WN (tungsten nitride) (Pnma, #62) by HSE06 hybrid DFT (remark: doubtful: it includes the strain energy of another functional's geometry) -> energy relative to the Cm phase 182.3 meV atom⁻¹